CaMn<sub>2</sub>N<sub>2</sub> (space group P-3m1); r2SCAN+rVV10; ρ<sub>calc</sub> 4.74 g/cm^3; formation energy ΔE<sub>cp</sub> relative to the most competing phases 60 meV/atom; cohesive energy of the solid 4.53 eV atom⁻¹
O<sub>6</sub>SnSrTi<sub>2</sub> (space group R3m); r²SCAN; formation energy from the elements -2.94 eV atom⁻¹